First-principles data

WC run on orthorhombic Ti-W compound Ti3W in Amm2 finished: calculated bandgap energy = 0.00 eV
DFT-r2SCAN run on K3VO4 in Imm2 finished: mh* (harmonic average over directions) = 2.926 m₀